DFT-r2SCAN predicts that Hg-site Au (Au_{Hg}) (site 1 of 2) in MgCd3Hg2S6 (space group Cm, monoclinic) (site fraction 1/6) has an energy of substitution of 1.47 eV. DFT-r2SCAN gives Al-site Sn (Sn_{Al}) in Sc3InAl2N6 (space group Pmmm, orthorhombic) (site fraction 1/8) an energy of substitution of 3.84 eV. DFT-HSE06 predicts that Ga-site Al (Al_{Ga}) (site 1 of 3) in Ca4MgGa3 (space group P4/mmm, tetragonal) (site fraction 1/12) has an energy of substitution of 0.47 eV. DFT-r2SCAN predicts that Al-site Ti (Ti_{Al}) (site 2 of 2) in In3AlAs4 (space group Cm, monoclinic) (site fraction 1/6) has an energy of substitution of 0.46 eV. DFT-r2SCAN gives Ga-site Si (Si_{Ga}) in La2Au4GaGe3 (space group P-4m2, tetragonal) (site fraction 1/4) an energy of substitution of 0.48 eV. DFT-HSE06 predicts that Au-site Ni (Ni_{Au}) in CaLaAuZn (space group F-43m, cubic) (site fraction 1/8) has an energy of substitution of 1.61 eV. DFT-HSE06 gives Si-site Ag (Ag_{Si}) in monoclinic Cu2SiS3 (site fraction 1/6) (remark: doubtful: it includes the strain energy of another functional's geometry) an energy of substitution of 3.63 eV. DFT-HSE06 predicts that Pd-site Li (Li_{Pd}) in L12 PdCu3 (space group Pm-3m, cubic) (site fraction 1/8) (remark: doubtful: it includes the strain energy of another functional's geometry) has an energy of substitution of 0.38 eV. DFT-PBEsol predicts that Cu-site Ni (Ni_{Cu}) in Rh3Cu (space group I4/mmm, tetragonal) (site fraction 1/8) has an energy of substitution of -0.02 eV. DFT-HSE06 predicts that S-site Cl (Cl_{S}) (site 3 of 5) in a sheet of Hf2Zr2S5Te3 (site fraction 1/15) (remark: doubtful: it includes the strain energy of another functional's geometry) has an energy of substitution of -0.18 eV. DFT-HSE06 gives Se-site Br (Br_{Se}) (site 2 of 2) in Pb3SSeTe (space group P3m1, trigonal) (site fraction 1/6) (remark: doubtful: it includes the strain energy of another functional's geometry) an energy of substitution of 0.29 eV. MACE-MPA-0 (machine-learned potential) gives Pt-site Sb (Sb_{Pt}) in damiaoite (PtIn2) (site fraction 1/8) an energy of substitution of 1.45 eV. DFT-PBEsol gives Hf substituting for Zr (next to 3 C) in Zr3AlCN (space group P-3m1) (1 in 18) an energy of substitution of -0.07 eV. SCAN+rVV10 gives In-site Sc (Sc_{In}) in rock-salt InP (site fraction 1/16) (remark: doubtful: it includes the strain energy of another functional's geometry) an energy of substitution of -2.60 eV. DFT-r2SCAN gives Br substituting for S in CsLiFeS2 (space group Cmme) (1 in 12) an energy of substitution of 0.59 eV. PET-OMat-S (machine-learned potential) predicts that Ag substituting for Ir in MnIrCoGe (space group F-43m) (1 in 8) has an energy of substitution of 1.78 eV. DFT-PBEsol predicts that La-site Hf (Hf_{La}) in Cs2LaLuS4 (space group P-3m1, trigonal) (site fraction 1/4) has an energy of substitution of 1.54 eV. r2SCAN+rVV10 predicts that Ge-site Si (Si_{Ge}) in GeS2 (space group P42/nmc, tetragonal) (site fraction 1/8) (remark: doubtful: it includes the strain energy of another functional's geometry) has an energy of substitution of -0.96 eV. DFT-r2SCAN gives Pt-site Ni (Ni_{Pt}) in TaPtCuZn (space group F-43m, cubic) (site fraction 1/8) an energy of substitution of 0.99 eV. r2SCAN+rVV10 gives Zn-site Ga (Ga_{Zn}) (site 2 of 3) in Sr2Zn4AlSn3 (space group C222, orthorhombic) (site fraction 1/12) an energy of substitution of 0.17 eV. rVV10 gives N-site C (C_{N}) (next to 6 W) in W2MoN3 (space group P-6m2, hexagonal) (site fraction 1/12) (remark: doubtful: it includes the strain energy of another functional's geometry) an energy of substitution of -0.44 eV. DFT-HSE06 predicts that Zn substituting for Al (site 1 of 5) in Sr2AuAl7 (space group P4mm) (1 in 28) (remark: doubtful: it includes the strain energy of another functional's geometry) has an energy of substitution of 0.11 eV. DFT-r2SCAN gives Cl substituting for S in MgHg3S4 (space group P-43m) (1 in 32) an energy of substitution of -0.30 eV. DFT-HSE06 gives Ca substituting for Sr (4-fold site) in Sr3Mg2 (space group P4/mbm) (1 in 18) an energy of substitution of 0.03 eV. DFT-r2SCAN predicts that Li substituting for Mg in BaMgAl3 (space group I-4m2) (1 in 9) has an energy of substitution of 0.16 eV. r2SCAN+rVV10 gives Ni-site Co (Co_{Ni}) in NbNiB (space group P-62m, hexagonal) (site fraction 1/9) an energy of substitution of 0.01 eV. DFT-PBEsol predicts that Ti-site Zr (Zr_{Ti}) (next to 8 Al, 1 Ta and 3 Ti) in Ti5TaAl6 (space group Cmmm, orthorhombic) (site fraction 1/15) has an energy of substitution of 0.09 eV. DFT-PBEsol predicts that Ti-site Zr (Zr_{Ti}) in TiMo3Si2C6 (space group P3m1, trigonal) (site fraction 1/4) has an energy of substitution of 0.47 eV. DFT-r2SCAN predicts that Se-site Sb (Sb_{Se}) in Ga2Se2Te (space group I41md, tetragonal) (site fraction 1/12) has an energy of substitution of 1.95 eV. SOGGA predicts that Te substituting for S in Y4SnN2S (space group P-6m2) (1 in 4) (remark: doubtful: it includes the strain energy of another functional's geometry) has an energy of substitution of 2.56 eV. AM05 predicts that Ta-site Cd (Cd_{Ta}) in cubic double perovskite Sr2AlTaO6 (site fraction 1/4) (remark: doubtful: it includes the strain energy of another functional's geometry) has an energy of substitution of 12.88 eV. DFT-r2SCAN predicts that Br substituting for Te (site 1 of 2) in La8GeP3Te4 (space group R-3m) (1 in 8) has an energy of substitution of 0.06 eV.